Simulation summary

- 4H-SiC (P63mc), As on Si's site next to interstitial H, on the quasi-cubic site of Si, net spin 1 μB at charge +1 and 0 μB at charge 0, in a metastable form at charge 0: DD-r2SCAN (remark: one charge is never the lowest (negative U); such values missed their lab check) luminescence band width at 0 K for capture of an electron by the defect with charge +1 0.44 eV, emission linewidth at 0 K for hole capture by the 0 charge state 0.44 eV
- HCl on Si-terminated NiSi2(111) with 5.2 Cl atoms per nm² preadsorbed, 1.15 nm² cell: r2SCAN+rVV10//rev-vdW-DF2 (remark: the same calculation in rev-vdW-DF2 missed its lab check on clean surfaces) E_ads (negative if bound) -0.32 eV, adsorption energy penalty vs. the clean surface (positive = weaker binding) -0.12 eV
- antipolar orthorhombic (Pbca) ZrO2 with N on 1.56% of the anion sites and H on 1.56% of the anion sites, stress-free, Zr32O62NH cell: r2SCAN (remark: not checked against measurements) shortest edge length of the pseudo-cubic unit cell 5.046 Å, median of the three pseudocubic lattice parameters 5.106 Å, largest pseudocubic lattice parameter 5.267 Å
- β-Si3N4(0001) surface terminated with 6.0 NH2 and 6.0 NH per nm², band of the antisymmetric N-H stretch of weakly hydrogen-bonded NH2 bonded to Hf and Si (one mode per cell) at the reacting site before the step N-HfCl2(NH2)* + NH3 → N-HfCl(NH2)2* + HCl (earlier: HfCl4 binds at N-H and loses Cl as HCl, then NH3 replaces the grafted group's Cl with NH2, releasing HCl), 1.5 nm² cell: rev-vdW-DF2 (remark: not checked against measurements) surface-normal component of the infrared intensity per cell 6.6 km/mol
- InP (indium phosphide) (F-43m, No. 216), ordered alloy with Mg substituting for 1 of 8 In atoms, neutral In7MgP8 cell of symmetry F-43m: r2SCAN (remark: good to about 1 Å³) solute-induced change in volume ΔV per atom of magnesium, referenced to the pure matrix -3.2 Å3
- reaction Cu(P(CH3)3)(Cp)* → Cu(cyclo[CCHCHCHCH])(P(CH3)3)* + H* on Al/Cu-terminated η2-CuAl(001) (axes b < c < a): rev-vdW-DF2 C-H separation at the saddle point for the dissociating bond 1.63 Å, absolute value of the transition-state imaginary frequency, frozen slab 1067 cm-1, Q_ads^TS (Bader, net) -1.06 e, change in forward activation energy on including zero-point energy -0.19 eV
- HfC (hafnium carbide) (Fm-3m, No. 225), vacancy-mediated migration of chromium, on Hf's site, paired with a vacancy of Hf, rich limits set by the pure elements or spontaneous vacancies, ignoring other compounds: PBEsol on r2SCAN geometries (remark: the same calculation in r2SCAN missed its lab check; a lower path may be missing; diffusion in real samples may be far faster) E_a for diffusion, equilibrium c_v, Hf-rich 11.98 eV, E_a for diffusion, equilibrium c_v, C-rich 10.77 eV
- reaction Co(acac)3* → Co(CH3C(O)CHC(CH2)O)(acac)2* + H* on Si-terminated CoSi2(111) precovered with 4.0 CH3 per nm², 1.49 nm² cell, acac: acetylacetonate: r2SCAN+rVV10//rev-vdW-DF2 (remark: the same calculation in rev-vdW-DF2 missed its lab check on clean surfaces' barriers; it binds differently on the clean surface) ΔE_a,app (covered − clean), with gas-phase reference states 0.60 eV